Calculated properties

Task: estimate the r2SCAN result for the yttrium gold selenide Y6AuSe5 (#12).
Answer: ε″ (interband, 3 eV) 3.7 and ε″ (interband, 5 eV) 5.8

Task: estimate the r2SCAN result for the Sr-Zn-Ga compound Sr2Zn3Ga5 (#72).
Answer: ε″ (interband, 0.5 eV) 51, ε″ (interband, 0.75 eV) 30, ε″ (interband, 1 eV) 19, ε″ (interband, 1.25 eV) 14, ε″ (interband, 1.5 eV) 20 and ε″ (interband, 2 eV) 20

Q: What does r2SCAN give for the La-Zn-In-Ga compound La2Zn3InGa4 (#115)?
A: The ε″ (interband, 0.5 eV) is 43, the ε″ (interband, 0.75 eV) is 41, the ε″ (interband, 1 eV) is 36, the ε″ (interband, 1.25 eV) is 32, the ε″ (interband, 1.5 eV) is 27 and the ε″ (interband, 2 eV) is 28.

Task: estimate the r2SCAN result for the Cu-Au-Al compound Cu3Au3Al2 (#47).
Answer: ε″ (interband, 0.5 eV) 44, ε″ (interband, 0.75 eV) 21, ε″ (interband, 1 eV) 11, ε″ (interband, 1.25 eV) 7.5, ε″ (interband, 1.5 eV) 6.0 and ε″ (interband, 2 eV) 8.6

Task: estimate the r2SCAN result for the manganese titanium nitride MnTiN2 (#141).
Answer: ε″ (interband, 3 eV) 5.9 and ε″ (interband, 5 eV) 8.7

Q: What does r2SCAN give for the barium osmium silicide BaOs2Si2 (#70)?
A: The ε″ (interband, 3 eV) is 12 and the ε″ (interband, 5 eV) is 7.6.

Q: What does r2SCAN+rVV10 give for the cesium platinum phosphide Cs3PtP2 (#15)?
A: The ε″ (interband, 0.5 eV) is 3.1, the ε″ (interband, 0.75 eV) is 0.64, the ε″ (interband, 1 eV) is 0.82, the ε″ (interband, 1.25 eV) is 1.7, the ε″ (interband, 1.5 eV) is 4.0 and the ε″ (interband, 2 eV) is 6.1.

Q: What does r2SCAN give for the Ti-Ru-Rh-Ga compound TiRuRhGa (#216)?
A: The ε″ (interband, 3 eV) is 28 and the ε″ (interband, 5 eV) is 11.

Q: What does r2SCAN+rVV10 give for LaMg5Sb4 (P-3m1)?
A: The ε″ (interband, 3 eV) is 13 and the ε″ (interband, 5 eV) is 8.8.

Q: What does r2SCAN give for ScPd2Si3 (C2/m)?
A: The ε″ (interband, 0.5 eV) is 60, the ε″ (interband, 0.75 eV) is 33, the ε″ (interband, 1 eV) is 27, the ε″ (interband, 1.25 eV) is 20, the ε″ (interband, 1.5 eV) is 16 and the ε″ (interband, 2 eV) is 18.

Q: What does r2SCAN give for the Ag-Zn-Al compound Ag4Zn3Al (#123)?
A: The ε″ (interband, 0.5 eV) is 75, the ε″ (interband, 0.75 eV) is 16, the ε″ (interband, 1 eV) is 9.2, the ε″ (interband, 1.25 eV) is 5.8, the ε″ (interband, 1.5 eV) is 13 and the ε″ (interband, 2 eV) is 17.

Q: What does r2SCAN give for the Y-Pd-Ag compound Y4Pd2Ag (#166)?
A: The ε″ (interband, 0.5 eV) is 102, the ε″ (interband, 0.75 eV) is 56, the ε″ (interband, 1 eV) is 27, the ε″ (interband, 1.25 eV) is 16, the ε″ (interband, 1.5 eV) is 12 and the ε″ (interband, 2 eV) is 7.6.

Q: What does r2SCAN give for the Y-Au-Ga compound YAuGa (#44)?
A: The ε″ (interband, 3 eV) is 11 and the ε″ (interband, 5 eV) is 8.8.

Task: estimate the r2SCAN result for the scandium zinc silicide Sc2Zn6Si3 (#189).
Answer: ε″ (interband, 3 eV) 20 and ε″ (interband, 5 eV) 11

Task: estimate the r2SCAN result for the Zr-Zn compound Zr3Zn11 (#71).
Answer: ε″ (interband, 3 eV) 14 and ε″ (interband, 5 eV) 13

Task: estimate the r2SCAN result for the Mg-Zr-Cu compound MgZrCu3 (#63).
Answer: ε″ (interband, 3 eV) 9.6 and ε″ (interband, 5 eV) 5.7

Task: estimate the r2SCAN result for the Ta-Nb-Mn compound Ta4NbMn (#123).
Answer: ε″ (interband, 0.5 eV) 81, ε″ (interband, 0.75 eV) 55, ε″ (interband, 1 eV) 27, ε″ (interband, 1.25 eV) 25, ε″ (interband, 1.5 eV) 26 and ε″ (interband, 2 eV) 24

Task: estimate the r2SCAN result for the Ni-In-Al-Sn compound Ni6In2AlSn3 (#25).
Answer: ε″ (interband, 3 eV) 9.5 and ε″ (interband, 5 eV) 8.3

Q: What does r2SCAN give for the Ca-Mg-Ga compound CaMg2Ga2 (#139)?
A: The ε″ (interband, 0.5 eV) is 25, the ε″ (interband, 0.75 eV) is 15, the ε″ (interband, 1 eV) is 12, the ε″ (interband, 1.25 eV) is 17, the ε″ (interband, 1.5 eV) is 35 and the ε″ (interband, 2 eV) is 16.

Task: estimate the r2SCAN result for La2Ag3AuAl4 (P-4m2).
Answer: ε″ (interband, 3 eV) 6.4 and ε″ (interband, 5 eV) 8.6

Task: estimate the r2SCAN result for the Ag-Al compound AgAl5 (#123).
Answer: ε″ (interband, 0.5 eV) 164, ε″ (interband, 0.75 eV) 77, ε″ (interband, 1 eV) 51, ε″ (interband, 1.25 eV) 37, ε″ (interband, 1.5 eV) 28 and ε″ (interband, 2 eV) 32

Task: estimate the r2SCAN result for the Ca-Mg-Ru compound CaMg2Ru (#63).
Answer: ε″ (interband, 3 eV) 10 and ε″ (interband, 5 eV) 3.2

Task: estimate the r2SCAN result for NiPdSe (Pnma).
Answer: ε″ (interband, 3 eV) 11 and ε″ (interband, 5 eV) 5.6

Task: estimate the r2SCAN result for the V-Fe-Ru compound V5Fe4Ru (#123).
Answer: ε″ (interband, 0.5 eV) 74, ε″ (interband, 0.75 eV) 35, ε″ (interband, 1 eV) 27, ε″ (interband, 1.25 eV) 27, ε″ (interband, 1.5 eV) 25 and ε″ (interband, 2 eV) 20

Task: estimate the r2SCAN result for the La-Ni-Sn compound LaNi2Sn2 (#129).
Answer: ε″ (interband, 3 eV) 9.0 and ε″ (interband, 5 eV) 7.7

Q: What does r2SCAN give for MnNi2Cu (P4/mmm)?
A: The ε″ (interband, 0.5 eV) is 25, the ε″ (interband, 0.75 eV) is 19, the ε″ (interband, 1 eV) is 21, the ε″ (interband, 1.25 eV) is 25, the ε″ (interband, 1.5 eV) is 26 and the ε″ (interband, 2 eV) is 29.

Task: estimate the r2SCAN result for ordered Hf0.5Ti0.5B2 (#71).
Answer: ε″ (interband, 3 eV) 13 and ε″ (interband, 5 eV) 9.7

Q: What does r2SCAN give for CaIr3Ga2 (P6/mmm)?
A: The ε″ (interband, 3 eV) is 7.3 and the ε″ (interband, 5 eV) is 4.8.

Task: estimate the r2SCAN result for the Y-Pd-Cu compound Y2Pd2Cu (#71).
Answer: ε″ (interband, 0.5 eV) 68, ε″ (interband, 0.75 eV) 63, ε″ (interband, 1 eV) 34, ε″ (interband, 1.25 eV) 20, ε″ (interband, 1.5 eV) 17 and ε″ (interband, 2 eV) 14

Task: estimate the r2SCAN result for CuSc5Se4 (I4/m).
Answer: ε″ (interband, 3 eV) 5.2 and ε″ (interband, 5 eV) 7.9

Task: estimate the r2SCAN result for the vanadium ruthenium germanide V3Ru4Ge (#47).
Answer: ε″ (interband, 3 eV) 30 and ε″ (interband, 5 eV) 12

Task: estimate the r2SCAN result for Nb12PtGa3 (Pmmm).
Answer: ε″ (interband, 0.5 eV) 142, ε″ (interband, 0.75 eV) 71, ε″ (interband, 1 eV) 47, ε″ (interband, 1.25 eV) 43, ε″ (interband, 1.5 eV) 35 and ε″ (interband, 2 eV) 32